Calculated properties

crystal; space group; system; theory; remark; result
Sn4Se3Te; Pm; -; rev-vdW-DF2; -; m_h* (harmonic average over directions) 0.288 m₀
hafnium zirconium tantalum sulfide (HfZrTaS6); -; two-dimensional (2D) nanosheet, -1.2% biaxial strain in its plane; DFT-PBEsol; doubtful; electron work function 5.34 eV
scheelite LuVO4; -; +0.8% uniaxial strain along [100]; DFT-r2SCAN; -; electron effective mass 2.26 m₀
Ga2Al4P3Sb3; P-4m2; -2.4% biaxial strain in the (001) plane; TASK; -; electron effective mass 0.27 m₀
BTe3O3F15; P6_3/m; -1.5% biaxial strain in the (0001) plane; evGW0@r²SCAN; -; calculated smallest direct gap 9.673 eV
intermetallic Ni3Fe; Pmmm; -; PET-OMat-S (machine-learned potential); -; compression modulus 179 GPa
Cs2HI; P4/mbm; -; MS2; -; average volume per atom 43.1 Å3/atom
VNi; I41/amd; -; DFT-r2SCAN; -; ΔH_f -0.11 eV/atom